DFT results

## AgNiAl2 [Pmm2, #25], 16 GPa
LDA results
atomic volume: 12 Å^3/atom

## Ni3Au2Cd3 [Pmmm], +1.6% biaxial strain in the (001) plane, other dimensions held
GGA-PBE results
strain energy Es: 6.171 meV/atom
mean in-plane stress σ∥ (positive = tensile): 3.698 GPa